product complex of the gas-phase ligand exchange Ir(hfac)(CO)2 + BH3 → IrH(CO)2 + BH2OC(CF3)(CHC(CF3)(O)), singlet; hfac: hexafluoroacetylacetonate | ωB97X-D3(BJ) | r(Ir–O) of the scissile bond 2.16 Å | MBO of the Ir–O bond that breaks in the reaction 0.39 | r(B–H) of the scissile bond 3.56 Å | MBO of the B–H bond that breaks in the reaction 0.00 | Ir–H distance (bond formed in the reaction) 1.60 Å | Mayer bond order (MBO) of the Ir–H bond created during the reaction 0.82